DFT results

At the LAK on r²SCAN geometries level, a Ga atom (bonded to 4 O; 4.00 Å from the defect) at interstitial H (charge +1; as a hydroxyl; nearest metals Ga at 2.4 Å, In at 2.7 Å, Ga at 2.8 Å, Zn at 2.9 Å and Ga at 2.9 Å) in amorphous InGaZnO4 with a low mass density of 5.53 g cm⁻³ (remark: such values missed their lab check; a learned potential made the glass) shows a ⁷¹Ga NMR quadrupolar coupling parameter C_Q of 12.9 MHz. According to HSE06 on r²SCAN geometries, a Ga atom (bonded to 5 O; 3.61 Å from the defect) at interstitial H (charge -1; as H on metal; nearest metals Ga at 1.6 Å, Ga at 2.0 Å, Ga at 2.8 Å, In at 3.2 Å and In at 3.2 Å) in non-crystalline In-Ga oxide of metal composition In:Ga = 1:1 (remark: such values missed their lab check; a learned potential made the glass; usually not the lowest form at this charge) has a ⁷¹Ga NMR quadrupolar coupling parameter C_Q of 16.3 MHz. At the DFT-r2SCAN level, a Ga atom (bonded to 5 O at 1.84 to 2.07 Å) in non-crystalline In-Ga oxide of metal composition In:Ga = 3:1 (non-defective cell, melt-quench realization 2) (remark: such values missed their lab check; a learned potential made the glass) shows a ⁷¹Ga NMR quadrupolar coupling parameter C_Q of -15.4 MHz and a ηQ of 0.63. At the DFT-r2SCAN level, a Ga atom (bonded to 4 O; 2.98 Å from the defect) at an O vacancy holding two H (charge +2; as one H on metal and a hydroxyl; the missing O was bonded to 1 Ga and 3 Zn; nearest metals Ga at 1.8 Å, Zn at 2.1 Å, Zn at 2.3 Å, Zn at 2.8 Å and Zn at 3.3 Å) in a-In–Ga–Zn–O with cation ratio In:Ga:Zn = 1:3:6 (remark: such values missed their lab check; a learned potential made the glass; the structure isn't a minimum in HSE06) shows a ⁷¹Ga NMR quadrupolar coupling parameter C_Q of 11.4 MHz and a ηQ of 0.45. According to DFT-r2SCAN, a Ga atom (bonded to 6 O; 3.82 Å from the defect) at an O vacancy holding one H (charge +1; as H on metal; the missing O was bonded to 2 In and 1 Ga; nearest metals Ga at 1.9 Å, In at 2.2 Å, In at 2.4 Å, Ga at 3.0 Å and Ga at 3.4 Å) in non-crystalline In-Ga oxide of metal composition In:Ga = 1:2 (remark: such values missed their lab check; a learned potential made the glass) has a ⁷¹Ga NMR quadrupolar coupling parameter C_Q of -21.6 MHz and a ηQ of 0.39. According to DFT-r2SCAN, a Ga atom (bonded to 4 O; 3.71 Å from the defect) at interstitial H (charge -1; as a hydroxyl; nearest metals Ga at 2.6 Å, In at 2.7 Å, In at 2.8 Å, In at 2.9 Å and Zn at 2.9 Å) in a-In–Ga–Zn–O with cation ratio In:Ga:Zn = 1:4:1 (remark: such values missed their lab check; a learned potential made the glass; metals trap two of the electrons, and in HSE06 such forms are almost never as stable as charge +1; includes a lasting rearrangement of the glass) has a ⁷¹Ga NMR quadrupolar coupling parameter C_Q of -17.5 MHz and a ηQ of 0.81.